ωB97M-V//PBE0-D3(BJ) gives the gas-phase reaction Zr(N(CH3)2)3Cp → ZrH(N(CH3)2)2Cp + CH3NCH2 (remark: this method missed its lab check on main-group barriers; the saddle lies below the separated products) an Eyring activation enthalpy at 298 K (single step) of 174.1 kJ mol⁻¹.

PW6B95-D3(BJ)//ωB97X-D3(BJ) predicts that the gas-phase protolysis Ir(acac)(CO)2 + HCl → IrCl(CO)2 + Hacac (Hacac: acetylacetone (enol), acac: acetylacetonate) (remark: the same calculation in ωB97M-V missed its lab check on activation energies; the saddle lies below the separated products) has a singlet TS enthalpy relative to isolated reactants (T = 298 K) of 72.1 kJ mol⁻¹.

PBE0-D3(BJ) gives the gas-phase reaction Ni(MeCp)2 + H2 → Ni(MeCp)H + MeCpH (remark: not checked against measurements; the saddle lies below the separated products; oxidative addition wasn't searched) a ΔH^‡ at 298 K for one step, referenced to isolated reactants of 134.7 kJ mol⁻¹ and an entropy change from separated reactants to the transition state of one step (298 K, 1 bar) of -114 J/(mol K).

ωB97M-V//PBE0-D3(BJ) predicts that the gas-phase reaction AsH2(CF3) → AsH + CHF3 (remark: not checked against measurements; the products need a change of spin) has a one-step enthalpy of the transition state relative to the reactants at 298 K of 248.4 kJ mol⁻¹, a Gibbs free energy of activation at 298 K and 1 bar (one step) of 247 kJ mol⁻¹, a Gibbs free energy of activation at 500 K and 1 bar (one step) of 246 kJ mol⁻¹ and a Gibbs free energy of activation at 700 K and 1 bar (one step) of 246 kJ mol⁻¹.

ωB97M-V//ωB97X-D3(BJ) predicts that the gas-phase reaction WOF$_4$ + N$_2$H$_4$ → WO(NH$_2$NH)F$_3$ + HF (remark: this method missed its lab check on activation energies; the saddle lies below the separated products) has a singlet TS enthalpy relative to isolated reactants (T = 298 K) of 3.6 kJ mol⁻¹.

CCSD(T)//PBE0-D3(BJ) predicts that the gas-phase reaction GaEt3 + H2O → GaEt2(OH) + C2H6 (remark: not checked against measurements; the barrier from the reactants' complex may be much higher) has a ΔH^‡ at 298 K for one step, referenced to isolated reactants of 45.3 kJ mol⁻¹.

rev-vdW-DF2//PBE0-D3(BJ) predicts that the gas-phase reaction CH3NHCN → CH2NCN + H2 (remark: the same calculation in ωB97M-V missed its lab check on main-group barriers) has an Eyring activation enthalpy at 298 K (single step) of 359.5 kJ mol⁻¹.

r2SCAN-D4//ωB97X-D3(BJ) gives oxygen atom transfer between MoOCl$_3$ and CO to give MoCl$_3$ and CO$_2$ in the gas phase (remark: the same calculation in ωB97M-V missed its lab check on activation energies) a doublet TS enthalpy relative to isolated reactants (T = 298 K) of 93.7 kJ mol⁻¹.

PBE0-D3(BJ) gives the gas-phase reaction Si(CH3)3(OH) → Si(CH2)(CH3)2 + H2O (remark: the same calculation in ωB97M-V missed its lab check on main-group barriers; the saddle lies below the separated products) an Eyring activation enthalpy at 298 K (single step) of 292.5 kJ mol⁻¹ and an activation entropy at 298 K and 1 bar (one step) of -3 J/(mol K).

ωB97M-V//PBE0-D3(BJ) predicts that the gas-phase reaction Ni(EtCp)2 → Ni(EtCp)(CH3) + cyclo[C(CH2)CHCHCHCH] (remark: this method missed its lab check on main-group barriers; a bond opens before this saddle, over an unknown barrier) has an Eyring activation enthalpy at 298 K (single step) of 283.4 kJ mol⁻¹.

ωB97M-V//ωB97X-D3(BJ) predicts that the abstraction reaction BCl$_3$ + SiCl$_3$ → BCl$_2$ + SiCl$_4$ in the gas phase (remark: this method missed its lab check on activation energies) has a doublet TS enthalpy relative to isolated reactants (T = 298 K) of 61.1 kJ mol⁻¹.

ωB97M-V//PBE0-D3(BJ) gives the gas-phase reaction Y(NEt2)3 + NH3 → Y(NH2)(NEt2)2 + HNEt2 (remark: not checked against measurements; the saddle lies below the separated products; the reactants first form a complex; the barrier from the reactants' complex may be much higher) a ΔH^‡ at 298 K for one step, referenced to isolated reactants of -52.0 kJ mol⁻¹, a ΔG‡ (298 K, 1 bar), one step, relative to separated reactants of -9 kJ mol⁻¹, a ΔG‡ (500 K, 1 bar), one step, relative to separated reactants of 21 kJ mol⁻¹ and a ΔG‡ (700 K, 1 bar), one step, relative to separated reactants of 50 kJ mol⁻¹.

PBE0-D3(BJ) gives the gas-phase reaction Hf(NHtBu)(NMe2)3 → Hf(NH2)(NMe2)3 + Me2C=CH2 (remark: not checked against measurements) a one-step enthalpy of the transition state relative to the reactants at 298 K of 280.1 kJ mol⁻¹ and an entropy of activation at 298 K and 1 bar (one step) of -2 J/(mol K).

ωB97M(2)//PBE0-D3(BJ) gives the gas-phase reaction WHF4 → WF3 + HF (remark: not checked against measurements; the saddle lies below the separated products; the products need a change of spin) a one-step enthalpy of the transition state relative to the reactants at 298 K of 193.5 kJ mol⁻¹.

ωB97M-V//PBE0-D3(BJ) gives the gas-phase reaction SiPh(OMe)3 → SiHPh(OMe)2 + HCHO (remark: not checked against measurements) a one-step enthalpy of the transition state relative to the reactants at 298 K of 307.1 kJ mol⁻¹, a Gibbs free energy of activation at 298 K and 1 bar (one step) of 313 kJ mol⁻¹, a Gibbs free energy of activation at 500 K and 1 bar (one step) of 315 kJ mol⁻¹ and a Gibbs free energy of activation at 700 K and 1 bar (one step) of 317 kJ mol⁻¹.

PBE0-D3(BJ) predicts that the gas-phase reaction LaCp3 + H2O → LaCp2(OH) + CpH (remark: not checked against measurements; the saddle lies below the separated products; the barrier from the reactants' complex may be much higher) has a ΔH^‡ at 298 K for one step, referenced to isolated reactants of 27.7 kJ mol⁻¹ and an entropy change from separated reactants to the transition state of one step (298 K, 1 bar) of -133 J/(mol K).

ωB97M-V//PBE0-D3(BJ) predicts that the gas-phase reaction Zn(OiPr)2 + HF → ZnF(OiPr) + iPrOH (remark: not checked against measurements; the saddle lies below the separated products; the reactants first form a complex; the barrier from the reactants' complex may be much higher) has a ΔH^‡ at 298 K for one step, referenced to isolated reactants of -51.7 kJ mol⁻¹, a ΔG‡ (298 K, 1 bar), one step, relative to separated reactants of -8 kJ mol⁻¹, a ΔG‡ (500 K, 1 bar), one step, relative to separated reactants of 22 kJ mol⁻¹ and a ΔG‡ (700 K, 1 bar), one step, relative to separated reactants of 53 kJ mol⁻¹.

PBE0-D3(BJ) gives the gas-phase reaction GaH2F → GaH + HF (remark: not checked against measurements) a one-step enthalpy of the transition state relative to the reactants at 298 K of 221.0 kJ mol⁻¹ and an entropy of activation at 298 K and 1 bar (one step) of 8 J/(mol K).

CCSD(T)//PBE0-D3(BJ) gives the gas-phase reaction SiH3(nPr) → SiH4 + propene (remark: not checked against measurements) a one-step enthalpy of the transition state relative to the reactants at 298 K of 318.0 kJ mol⁻¹.

PBE0-D3(BJ)//ωB97X-D3(BJ) gives the vapor-phase oxidative addition (OA) step Pt(CH$_2$CHCH$_2$)$_2$ + Si$_2$H$_6$ → Pt(CH$_2$CHCH$_2$)$_2$(SiH$_3$)$_2$ (remark: the same calculation in ωB97M-V missed its lab check on activation energies) a singlet TS enthalpy relative to isolated reactants (T = 298 K) of 34.4 kJ mol⁻¹.

ωB97M(2)//PBE0-D3(BJ) gives the gas-phase reaction Ga(NEt2)3 + HF → GaF(NEt2)2 + HNEt2 (remark: not checked against measurements; the reactants first form a complex; the barrier from the reactants' complex may be much higher) a ΔH^‡ at 298 K for one step, referenced to isolated reactants of -45.7 kJ mol⁻¹.

PW6B95-D3(BJ)//ωB97X-D3(BJ) predicts that the gas-phase reaction RuCp2 + SiH(NH2)3 → RuHCp + Si(NH2)3(cyclo[CHCHCHCHCH]) (second reactant: a molecular model of a hydride on nitride; surface modeled: silicon nitride) (remark: not checked against measurements; the saddle lies below the separated products; another of the model's groups binds in the highest saddle, which may lie too low) has a singlet TS enthalpy relative to isolated reactants (T = 298 K) of 212.6 kJ mol⁻¹.

PBE0-D3(BJ) predicts that the gas-phase reaction Cr(Me-amd)3 + H2O → Cr(OH)(Me-amd)2 + HMe-amd (Me-amd: N,N'-dimethylacetamidinato) (remark: not checked against measurements; the saddle lies below the separated products; a lower saddle may have been missed; the barrier from the reactants' complex may be much higher) has a ΔH^‡ at 298 K for one step, referenced to isolated reactants of 21.5 kJ mol⁻¹ and an entropy change from separated reactants to the transition state of one step (298 K, 1 bar) of -189 J/(mol K).

PBE0-D3(BJ)//ωB97X-D3(BJ) gives the gas-phase reaction Ru(C2H5)Cp(CO)2 + Si(NH2)4 → Ru(NH2)Cp(CO)2 + Si(NH2)3(CH2CH3) (second reactant: a molecular model of an amino group; surface modeled: silicon nitride) (remark: not checked against measurements; another of the model's groups binds in the highest saddle, which may lie too low; part of the path wasn't followed, so the barrier may be higher) a singlet TS enthalpy relative to isolated reactants (T = 298 K) of 206.6 kJ mol⁻¹.

ωB97M-V//PBE0-D3(BJ) predicts that the gas-phase reaction Sn(OiPr)2 → SnH(OiPr) + Me2CO (remark: not checked against measurements; the saddle lies below the separated products) has a one-step enthalpy of the transition state relative to the reactants at 298 K of 108.3 kJ mol⁻¹, a Gibbs free energy of activation at 298 K and 1 bar (one step) of 110 kJ mol⁻¹, a Gibbs free energy of activation at 500 K and 1 bar (one step) of 111 kJ mol⁻¹ and a Gibbs free energy of activation at 700 K and 1 bar (one step) of 110 kJ mol⁻¹.

PBE0-D3(BJ) gives the gas-phase reaction Ag(NEt2) → AgH + EtN=CHMe (remark: not checked against measurements) a one-step enthalpy of the transition state relative to the reactants at 298 K of 150.4 kJ mol⁻¹ and an entropy of activation at 298 K and 1 bar (one step) of 7 J/(mol K).

r2SCAN-D4//PBE0-D3(BJ) gives the gas-phase reaction Ge(OtBu)4 + HF → GeF(OtBu)3 + tBuOH (remark: not checked against measurements; the barrier from the reactants' complex may be much higher) a ΔH^‡ at 298 K for one step, referenced to isolated reactants of 24.3 kJ mol⁻¹.

PW6B95-D3(BJ)//ωB97X-D3(BJ) predicts that the gas-phase abstraction Ir(EtCp)(cod) + OH → Ir(cyclo[C(CHCH3)CHCHCHCH])(cod) + H2O (cod: 1,5-cyclooctadiene) (remark: the same calculation in ωB97M-V missed its lab check on activation energies) has a doublet TS enthalpy relative to isolated reactants (T = 298 K) of -27.8 kJ mol⁻¹.

ωB97M-V//PBE0-D3(BJ) predicts that the gas-phase reaction Ti(NHEt)(NMe2)3 → TiH(NMe2)3 + HN=CHMe (remark: not checked against measurements; the saddle lies below the separated products) has a one-step enthalpy of the transition state relative to the reactants at 298 K of 171.9 kJ mol⁻¹, a Gibbs free energy of activation at 298 K and 1 bar (one step) of 179 kJ mol⁻¹, a Gibbs free energy of activation at 500 K and 1 bar (one step) of 182 kJ mol⁻¹ and a Gibbs free energy of activation at 700 K and 1 bar (one step) of 183 kJ mol⁻¹.

r2SCAN-D4//PBE0-D3(BJ) gives the gas-phase reaction Nb(NMe2)5 + H2 → NbH(NMe2)4 + HNMe2 (remark: not checked against measurements) a ΔH^‡ at 298 K for one step, referenced to isolated reactants of 86.5 kJ mol⁻¹.

PBE0-D3(BJ)//ωB97X-D3(BJ) predicts that the oxidative addition PtCl2(CO)(g) + CH3OH(g) → PtH(CH3O)Cl2(CO)(g) (remark: the same calculation in ωB97M-V missed its lab check on activation energies) has a singlet TS enthalpy relative to isolated reactants (T = 298 K) of 66.8 kJ mol⁻¹.

r2SCAN-D4//ωB97M-V predicts that the gas-phase reaction AlH2I → AlH + HI (remark: not checked against measurements; the saddle lies below the separated products) has a one-step enthalpy of the transition state relative to the reactants at 298 K of 235.1 kJ mol⁻¹.